Computed values

DFT (r2SCAN) predicts that GeCO4 [F-43m] has a volume of 15.1 Å³ per atom.